Calculated properties

According to WC, HgAu2SiSe4 [I-42m] has a volume of 25.3 Å³/atom.